Task: estimate the SevenNet-l3i5 (machine-learned potential) result for Y2BiO2 (space group #139) (-2.4% biaxial strain in the (100) plane) (remark: without LO-TO splitting).
Answer: top zone-centre optical mode 504 cm-1

Q: What does DFT (PBEsol) give for MgCd2S3 (space group P-3m1) (+4.5% biaxial strain in the (0001) plane)?
A: The computed lowest direct band-gap energy E_dir is 1.359 eV.

Q: What does DSH give for Cl3F (space group #36) (at 6 GPa)?
A: The computed lowest direct band-gap energy E_dir is 5.546 eV.

Task: estimate the DFT (PBEsol) result for Tl2Ga3P3S3 (space group #6).
Answer: conduction-band effective mass 0.10 m_e